DFT results

- Pt₂S₂Te₄Zr in No. 156, 1 GPa: optPBE-vdW cell volume per atom 24.6 Å3/atom
- AgAu₅Sn₂ in No. 139: HSE06 cell volume per atom 19.0 Å3/atom